According to a learned potential, amorphous Sb18S82 (remark: the network and its density may be an artifact of the potential) has a mean coordination number ⟨r⟩ of 2.193.
According to r²SCAN+rVV10, arsenic-antimony-selenium glass (10 at.% As, 21 at.% Sb and 69 at.% Se) has a mean coordination of 2.330.
At the level of a learned potential, silicon-arsenic-antimony-sulfur glass (5 at.% Si, 9 at.% As, 10 at.% Sb and 76 at.% S) (remark: the network and its density may be an artifact of the potential) shows a mean coordination number ⟨r⟩ of 2.294.
According to a learned potential, silicon-arsenic-antimony-selenium-sulfur glass (6 at.% Si, 11 at.% As, 13 at.% Sb, 16.1 at.% Se and 53.9 at.% S) (remark: the network and its density may be an artifact of the potential) has a mean coordination number ⟨r⟩ of 2.378.